Computed values

formula  symmetry  system  theory  remark  result
(110)-oriented silicon in which every top surface atom carries one H atom  -  etch step Cl2(g) → Cl (on a further Si) + Cl (on the site's own Si and its neighbour Si), with the surface's Si-Si and Si-Si parted (the first reaction of Cl2 near the Si-Si back bond of (*Si)(*SiH)2SiCl), 1.25 nm² slab model  r2SCAN+rVV10  -  change in the cell's outward dipole (at the transition state, from the surface before the step) -0.58 e Å; Hirshfeld charge of the reacting Si atom (at the transition state) 0.13 e; change in the cell's outward dipole (with the products adsorbed, from the surface before the step) -0.16 e Å
amorphous Ga-Zn oxide (Ga:Zn = 1:2)  -  O atom (bonded to 3 Zn; 2.78 Å from the defect) at interstitial H (charge +1; as a hydroxyl; nearest metals Zn at 2.4 Å, Zn at 2.4 Å, Zn at 2.4 Å, Ga at 2.6 Å and Zn at 2.8 Å)  r2SCAN  not checked against measurements; a learned potential made the glass; includes a lasting rearrangement of the glass; without the cell's charged background, about 0.2 eV higher per unit of positive charge; with the core hole its sign may differ  initial-state O 1s binding-energy shift (relative to its element's mean in the defect-free film) -0.87 eV; initial-state O 1s binding-energy shift (relative to the same atom without the defect) 0.08 eV
Al-site-doped AlP (F-43m) with 7.6×10²⁰ Cd atoms per cm³ (3.12% of that sublattice)  -  without spin-orbit coupling, periodic arrangement of neutral dopant atoms, undoped bulk r2SCAN cell dimensions  TASK on r2SCAN geometries  the same calculation in HSE06 missed its lab check  computed change in the band gap on doping (between the host-like band edges) -0.113 eV
the reaction NH3* → NH2* + H* on Mo(321) precovered with 10.8 F per nm²  -  1.11 nm² cell  rev-vdW-DF2  this method missed its lab check on clean surfaces' barriers; any barrier to entering the layer is left out  energy of the transition state relative to the gas-phase reactant 0.18 eV
F-terminated m-HfO2(-111) (18.3 F nm⁻²)  -  reaction Hf* + F* + SiH4(g) → HfH* + SiH3F(g) at a top Hf atom (originally bonded to 6 F; already out on the surface, 6.3 Å from its lattice site), with surface reconstruction, 1.31 nm² surface cell  rev-vdW-DF2//r2SCAN+rVV10  not checked against measurements; the surface has many rebuilt forms, and lower ones may exist; the surface is metastable, as it has a lower form  reaction energy of the ligand's uptake 1.23 eV
cubic metallic rhodium  #225  argon atoms randomly occupying rhodium lattice sites, concentration of 5.8 per 100 host sites  r2SCAN on PBEsol geometries  -  rough share of the projected density of states at the Fermi level (on Rh) 99 %; rough share of the projected density of states at the Fermi level (on Ar) 1 %
α-cristobalite SiO2(101) with 4.9 single silanols per nm²  -  band of the bend of CH bonded to two C and Hf (the 6th highest in wavenumber of 6 such; 6 modes per cell) at the reacting site before the step O-Hf(C5H5)2Cl* + H2O → O-Hf(C5H5)2(OH)* + HCl (earlier: HfCp2Cl2 binds at O-H and loses Cl as HCl), 1.6 nm² cell  PBEsol  not checked against measurements  infrared intensity (per cell, field normal to the surface) 45 km/mol
wurtzite aluminium nitride  #186  Cr_{Al}, charge 0, spin 3/2, about Cs symmetry, nucleus: Cr with 4 N at 1.95 to 1.98 Å, part of the defect and with the most spin  DD-PBE0 on HSE06 geometries  not checked against measurements  quadrupole coupling eQVzz/h of ⁵³Cr -28.3 MHz
cubic platinum dialuminide  #225  I_{i}, I on the Pt site with the host atom pushed off it, p(HI) = p(H2) = 1 bar, assuming no compound formation  RPBE on rescaled r2SCAN geometries  not checked against measurements; the lowest interstitial has a host atom off its site, which may take a high barrier to reach; in the undisturbed crystal it would dissolve less, bind to vacancies much more strongly and perhaps move faster  log10 of the solubility in I atoms per host atom (100 °C) -39.3; log10 of the solubility in I atoms per host atom (400 °C) -23.8; log10 of the solubility in I atoms per host atom (800 °C) -16.6
the reaction H2O2* → OOH* + H* on Ir(111) precovered with 3.1 acac per nm²  -  1.61 nm² cell, acac: acetylacetonate  rev-vdW-DF2  this method missed its lab check on clean surfaces' barriers; the layer has a lower arrangement that the search missed; the search may have missed a lower arrangement of the layer; any barrier to entering the layer is left out  energy of the transition state relative to the gas-phase reactant 0.04 eV
gas-phase adduct of Ni(PF3)3 with CH3CH2I preceding oxidative addition to form Ni(C2H5)I(PF3)3  -  spin-zero state  ωB97X-V  -  total Hirshfeld charge on the first reactant's atoms -0.24 e
CuAu-I ordered In0.5Ga0.5As  #115  C_{As}–Te_{As} complex, ordered model with indium and gallium on alternate (001) planes (actual alloy mostly disordered), defect charge 0  r2SCAN  such values missed their lab check, which had only other elements; one k-point can split like atoms by about 0.3 eV  initial-state In 3d binding-energy shift from the perfect crystal (one atom 6.7 Å from the defect's centre) -0.11 eV
gas-phase ligand substitution of Nb(CH3)3Cl2 with SiH3N(CH3)2, giving Nb(N(CH3)2)(CH3)2Cl2 and releasing SiH3CH3  -  -  PBE0-D3(BJ)//ωB97X-D3(BJ)  not checked against measurements  reaction enthalpy at 298 K -86.6 kJ/mol
Ge self-diffusion in bulk diamond-cubic Ge  -  charge 0  PBEsol  not checked against measurements  formation energy of the Ge vacancy 2.36 eV; formation energy of the Ge self-interstitial 2.99 eV
HfBr adsorbed on Hf/N-terminated HfN(100)  -  -  optB88-vdW//rev-vdW-DF2  the same calculation in rev-vdW-DF2 missed its lab check  formation energy (against Hf(s), HBr(g) and H2(g)) -1.04 eV
CH2CNCH2* → CH2NCCH* + H* on η2-CuAl(001) (Al/Cu-terminated, axis convention b < c < a)  -  -  harmonic transition-state theory on rev-vdW-DF2  this method missed its lab check on barriers  log10 of the forward rate constant in s⁻¹ (200 °C) -2.6; log10 of the forward rate constant in s⁻¹ (300 °C) 0.3; log10 of the forward rate constant in s⁻¹ (400 °C) 2.4; log10 of the backward rate constant in s⁻¹ (300 °C, per site at unit coverages) 2.2
interstitial H near the Si(001)/Al2O3 interface  -  1.0 Å into the amorphous Al2O3 from interface 2, the lower (001) face of Si against Al2O3, bonded to 1 O at charge +1, bonded to 1 Si at charge -1, Fermi level at the VBM of Si, against H2 molecules  HISS  one site in one model; not checked against measurements  formation energy (charge +1) -0.79 eV
SiO2 on Si0.5Ge0.5(001) with the in-plane lattice parameter of the Si0.5Ge0.5 fixed to that of Si  -  Si dangling bond (backed by two Si and one Ge, a centre of the Pb family) near the interface, 0.9 Å into the Si0.5Ge0.5 from interface 1, total charge 0, reaction: Si-H + H′2 → Si-H′ + HH′  RPBE  one path at one site in one model; the products have a lower arrangement; the same calculation in HSE06 missed its lab check  reverse barrier 2.26 eV; reaction energy (final less initial state) 0.13 eV
rutile tin(IV) oxide  -  Ga_{Sn}–In_{Sn} complex, charge -1, spin 1/2, about Cs symmetry, nucleus: O with 1 Ga at 2.13 Å, 1 Sn at 2.16 Å and 1 In at 2.28 Å, with the most spin  DD-PBE0 on HSE06 geometries  -  isotropic ¹⁷O hyperfine coupling a -50.8 MHz; axial ¹⁷O hyperfine coupling b (A∥ = a + 2b) -133 MHz; quadrupole coupling eQVzz/h of ¹⁷O -13.8 MHz; net spin on the atom (in its Voronoi cell) 0.915 electrons
a-InGaZnO (In:Ga:Zn = 2:3:1)  -  O atom (neighbours In at 2.08 Å (which has 6 O), In at 2.16 Å (6 O), In at 2.18 Å (6 O)), pristine, quenched model 1, 1 eV broadening, energies calibrated against the measured ZnO peak  r2SCAN with a full core hole  not checked against measurements; a learned potential made the glass  peak cross-section of the O K-edge absorption (1st of 2 peaks) 1.04 Mb; peak cross-section of the O K-edge absorption (2nd of 2 peaks) 0.75 Mb
gas-phase ligand exchange SnCl2 + SiH3N(CH3)2 → Sn(N(CH3)2)Cl + SiH3Cl  -  -  r2SCAN-D4//ωB97X-D3(BJ)  not checked against measurements  reaction enthalpy at 298 K 26.6 kJ/mol
Cl loss from SiH3Cl* to give SiH3* and Cl* on the Si-terminated (210) facet of HfSi (axis convention b < c < a)  -  -  harmonic transition-state theory on RPBE//rev-vdW-DF2  it probably has a faster way to split  log10 of the forward rate constant in s⁻¹ (200 °C) 12.4; log10 of the forward rate constant in s⁻¹ (300 °C) 12.5; log10 of the forward rate constant in s⁻¹ (400 °C) 12.5; log10 of the backward rate constant in s⁻¹ (300 °C, per site at unit coverages) 7.4; log10 of the reaction probability per collision from the gas (300 °C) 0.0
AuAl2  Fm-3m  free-standing 1.04 nm thick (111) film, 9 atomic layers, both faces Al-terminated and cut 0.87 Å above the next Au layer  PBEsol on rescaled r2SCAN geometries  not checked against measurements  excess energy over the bulk crystal (0 K) 0.267 eV/atom; excess energy per nominal surface area (0 K) 1.23 J/m²
dissociation of adsorbed SiHBr3 into adsorbed SiHBr2 and Br on W(110)  -  -  r2SCAN+rVV10//rev-vdW-DF2  not checked against measurements  reaction energy (each species adsorbed separately) -3.29 eV